Within MACE-MPA-0 (machine-learned potential), a two-dimensional structure of ReSnS₄ is found to have a ΔEf of -0.18 eV/atom.

Within PET-OMat-S (machine-learned potential), In3AlAs3Bi (space group R3m) is found to have a ΔEf of -0.14 eV/atom.

Within PET-OMAD-S (machine-learned potential), Al₂Ga₃InP₂As₄ (space group P1) (P1 order with 43% unlike pairs) is found to have a ΔEf of -0.35 eV/atom.

MoZrN₂ (space group P3̄m1) was studied in PBEsol, where its ΔEf equals -1.05 eV/atom.